DFT results

DFT-r2SCAN run on MoPt2GeSi2 in #26 finished: interband part of Im ε(ω) at a photon energy of 0.5 eV = 22, interband part of Im ε(ω) at a photon energy of 0.75 eV = 11, interband part of Im ε(ω) at a photon energy of 1 eV = 9.4, interband part of Im ε(ω) at a photon energy of 1.25 eV = 11, interband part of Im ε(ω) at a photon energy of 1.5 eV = 15, interband part of Im ε(ω) at a photon energy of 2 eV = 18